Computed values

- bare, unpassivated (110) NiAl, surface Ni atom (bonded to 6 Al and 4 Ni, and to As of the adsorbate; level with the adsorbate-free surface's top heavy atom) beside intact adsorbed AsH3, coverage 1.08 per nm²: PBEsol ΔSCF on r²SCAN+rVV10 geometries (remark: its lab check passed, but had no case like this; at best metastable, as a reacted form is lower) core-level Ni 2p3/2 binding energy (from the Fermi level, calibrated to one measured line) 852.94 eV, core-level Ni 2p3/2 binding-energy shift (relative to the substrate's own line) 0.07 eV
- pristine (010) facet of Pnma NiSi (smallest lattice constant b), surface Ni atom (bonded to 5 Si, and to Ga of the adsorbate; 0.1 Å below the adsorbate-free surface's top heavy atom) beside intact adsorbed GaEt3, coverage 0.89 per nm²: RPBE ΔSCF on r²SCAN+rVV10 geometries (remark: its lab check passed, but had no case like this; the thin slab distorts; the surface is metastable, as it has a lower form; partly dissociated, with a bond stretched by over 18%; its calibration, in a metal, may not carry over; at best metastable, as a reacted form is lower) core-level Ni 2p3/2 binding energy (from the Fermi level, calibrated to one measured line) 853.12 eV